First-principles data

N12 run on AlB2P2As (space group Imm2, orthorhombic), at p = 5 GPa finished: volume = 14 Å³/atom
BEEF-vdW run on CuHg2AlTeS3 (space group P1) finished: volume = 25 Å³/atom
BEEF-vdW run on ordered Ca0.5Sr1.5Zn (space group P4mm, tetragonal) finished: volume = 36 Å³/atom
r²SCAN run on Fr2K3Cl5 (space group C2/m) finished: volume = 37 Å³/atom